monoclinic IrLi<sub>5</sub>O<sub>4</sub> in C2/m, monoclinic was studied in MACE-MPA-0 (machine-learned potential), where its formation energy equals -1.7 eV/atom.
orthorhombic Cd<sub>2</sub>MgSSe<sub>2</sub> in Imm2, orthorhombic was studied in vdW-DF2, where its formation energy equals -1.0 eV/atom.
tetragonal MoNb<sub>2</sub>N<sub>3</sub> in I4/mmm, tetragonal was studied in LAK (remark: doubtful: it includes the strain energy of another functional's geometry), where its formation energy equals -0.7 eV/atom.
Pb2Hg3ZnS6 in P3m1 was studied in WC (remark: doubtful: it includes the strain energy of another functional's geometry), where its formation energy equals -0.3 eV/atom.
Within DFT (PBEsol), tetragonal BiAu<sub>3</sub>Se<sub>4</sub> in I-42m, tetragonal is found to have a formation energy of 0.0 eV/atom.
Within DFT-LDA, orthorhombic Ir<sub>3</sub>Mn in Cmcm, orthorhombic (remark: doubtful: it includes the strain energy of another functional's geometry) is found to have a formation energy of -0.1 eV/atom.
rhombohedral BiSc<sub>2</sub>S in R-3m, rhombohedral was studied in SevenNet-l3i5 (machine-learned potential), where its formation energy equals -1.3 eV/atom.
Within r2SCAN meta-GGA, tetragonal In<sub>6</sub>ZnBa in P4/mmm, tetragonal is found to have a formation energy of -0.3 eV/atom.
Within BEEF-vdW, tetragonal Ni<sub>2</sub>PdRhSi<sub>2</sub> in P4mm, tetragonal is found to have a formation energy of -0.7 eV/atom.
trigonal CrV<sub>2</sub>S<sub>4</sub>Se<sub>2</sub> in P3m1, trigonal was studied in rev-vdW-DF2, where its formation energy equals -0.9 eV/atom.
monoclinic Ti<sub>6</sub>P<sub>2</sub>O in C2/m, monoclinic was studied in SevenNet-0 (machine-learned potential), where its formation energy equals -1.4 eV/atom.
rhombohedral CdMgLi<sub>2</sub>N<sub>2</sub> in R3m, rhombohedral was studied in RPA@r²SCAN (remark: doubtful: it includes the strain energy of another functional's geometry), where its formation energy equals -0.4 eV/atom.
AgAu2InSb2 in P-4m2 was studied in HSE06 hybrid DFT (remark: doubtful: it includes the strain energy of another functional's geometry), where its formation energy equals -0.1 eV/atom.
Within r2SCAN meta-GGA, Ti3Nb2Ru3 in Cmmm is found to have a formation energy of -0.5 eV/atom.
orthorhombic NiLa<sub>2</sub>Sb in Pnma, orthorhombic was studied in r2SCAN meta-GGA, where its formation energy equals -0.9 eV/atom.
orthorhombic HfTi<sub>3</sub>C<sub>4</sub> in Cmmm, orthorhombic was studied in HSE06 hybrid DFT (remark: doubtful: it includes the strain energy of another functional's geometry), where its formation energy equals -1.0 eV/atom.
Within rev-vdW-DF2, monoclinic PdSeBr in C2/m, monoclinic is found to have a formation energy of -0.4 eV/atom.
monoclinic NbTaS<sub>4</sub> in Cm, monoclinic was studied in SevenNet-0 (machine-learned potential) (remark: doubtful: it includes the strain energy of another functional's geometry), where its formation energy equals -1.0 eV/atom.
Within r2SCAN meta-GGA, monoclinic AlGaP<sub>2</sub> in Cm, monoclinic is found to have a formation energy of -0.6 eV/atom.
tetragonal La<sub>2</sub>OS<sub>2</sub> in P4/nmm, tetragonal was studied in MACE-MPA-0+D3(BJ) (machine-learned potential), where its formation energy equals -2.8 eV/atom.
cubic AlCoRhMn in F-43m, cubic was studied in RPA@PBEsol (remark: doubtful: it includes the strain energy of another functional's geometry), where its formation energy equals -0.5 eV/atom.
Within DFT-LDA, trigonal Zn<sub>2</sub>Ag<sub>2</sub>Sr<sub>3</sub>P<sub>4</sub> in P-3m1, trigonal (remark: doubtful: it includes the strain energy of another functional's geometry) is found to have a formation energy of -0.7 eV/atom.
cubic Sn<sub>7</sub>Te in Fm-3m, cubic was studied in MACE-MPA-0 (machine-learned potential), where its formation energy equals 0.0 eV/atom.
TiCu2Al in P4/mmm was studied in DFT (PBEsol), where its formation energy equals -0.2 eV/atom.